DFT results

r2SCAN+U gives neodymium vanadium oxide (NdVO3) (P-1) a bulk over shear modulus of 2.16, a longitudinal sound speed of 6.65 km/s, a transverse sound speed of 3.56 km/s, a mean sound speed of 3.97 km/s, a Debye temperature of 518 K and a minimum lattice thermal conductivity of 1.5 W/(m K).

r2SCAN+U gives thallium actinium manganese oxide (TlAcMn2O6) (Imm2) an electrons per atom (filled shells, Ac 6d) of 1.1, a band centre from the Fermi level (filled shells, Ac 6d) of -4.41 eV, an electrons per atom (filled shells, Ac 5f) of 0.5, a band centre from the Fermi level (filled shells, Ac 5f) of -4.17 eV, an electrons per atom (filled shells, O 2p) of 4.9 and a band centre from the Fermi level (filled shells, O 2p) of -3.83 eV.

DFT-r2SCAN gives BaNi2SnSb (P4/nmm) a wavelength (dip in reflectance) of 460 nm and a reflectance (dip in reflectance) of 29 %.

DFT-r2SCAN predicts that intermetallic Y2NiCu (Amm2) has a resistivity times mean free path along worst axis of 25.2 ×10⁻¹⁶ Ω m².